Calculated properties

LaOI/MoTeSe heterobilayer | r2SCAN+rVV10 with HSE06 band edges (remark: this method failed a lab check: barrier for holes) | hole barrier from the lower sheet into the upper 1.26 eV
In0.125Ga0.875N/In0.3125Al0.6875N on In0.3125Al0.6875N(0001) | HSE06 + SOC | electron barrier from the first layer into the second 0.221 eV | theoretical first layer's gap 2.67 eV | theoretical second layer's gap 2.95 eV